Computed values

Crystal & System & Method & Remark & Result \\
\hline
hydrogen interstitial close to the amorphous SiO$_2$/amorphous InGaZnO$_4$ interface & 0.3 Å into the amorphous SiO2 from interface 2, bonded to 1 O at charge +1, bonded to 1 In + 1 Zn at charge -1 & HSE06 & one site in one model; the H stays a proton, with its electrons on the stack's own atoms; a charge may be bound only by the small cell; this method missed its lab check & isotropic part of the 115In hyperfine tensor at the atom with the largest spin, charge state 0 6863.7 MHz \\
V_O near the interface of Al$_2$O$_3$ with cation-terminated In$_{0.5}$Ga$_{0.5}$As(001) & 0.8 Å into the amorphous Al2O3 from interface 2, the lower cation-terminated (001) face of In0.5Ga0.5As against Al2O3, at a site bonded to 1 Al + 1 Ga + 1 In & HSE06 & one site in one model; this method missed its lab check & isotropic part of the 115In hyperfine tensor at the atom with the largest spin, charge state -1 -51.7 MHz \\
an O vacancy near the interface of amorphous HfO2 on amorphous InGa3Zn2O8 & 2.5 Å into the amorphous InGa3Zn2O8 from interface 1, at a site bonded to 2 Ga + 1 In & HSE06 & one site in one model; this method missed its lab check & isotropic part of the 115In hyperfine tensor at the atom with the largest spin, charge state +1 7172.6 MHz \\